Compound & Space group & System & Functional & Remark & Result \\
\hline
moissanite-6H (CSi) & - & started as P63mc (form 2) & DFT-PBEsol & doubtful: it includes the strain energy of another functional's geometry & total energy with respect to the P63mc structure (form 1) 0.14 meV/atom \\
Al$_{4}$As$_{2}$PSb & I$\bar{4}$ & +2.4% biaxial strain in the (110) plane & DFT-PBEsol & - & direction-averaged hole mass m$_{h}$ (harmonic mean) 0.221 m₀; strain energy E$_{s}$ 11.67 meV/atom; average in-plane normal stress (+ tensile, − compressive) 3.258 GPa \\
HgPb$_{2}$Sn & Cm & at 6 GPa & DFT-PBEsol & - & longest Pb bond length in the first coordination shell 3.427 angstrom; ΔV/V$_{0}$ -9.136 % \\
Al$_{3}$As$_{2}$P & I$\bar{4}$m2 & - & PET-OMAD-S (machine-learned potential) & - & elastic stiffness c44 49.09 GPa; Hill-averaged Poisson ratio 0.279; estimated Vickers hardness (empirical correlation) 5.655 GPa; longitudinal sound speed in the polycrystalline material 6.093 km s⁻¹; isotropic aggregate V$_{S}$ 3.375 km s⁻¹; Debye temperature Θ$_{D}$ from the average sound velocity 399.3 K \\
Ni3Cu3In2 & Pmm2 & - & r²SCAN+rVV10 & - & calculated band gap 0.00 eV \\
CdO$_{2}$Zn & P4/mmm & - & rev-vdW-DF2 & - & DOS near E$_{F}$ (about ±0.2 eV) 0.082 states/eV per atom \\
HfGeSi2O8 & C2 & - & DFT-PBE & doubtful & direction-averaged hole mass m$_{h}$ (harmonic mean) 3.106 m₀ \\
CoTaW$_{2}$ & F$\bar{4}$3m & +2% biaxial strain in the (001) plane & EAM (force field) & not the ground state & strain energy E$_{s}$ 9.936 meV/atom; average in-plane normal stress (+ tensile, − compressive) 5.147 GPa \\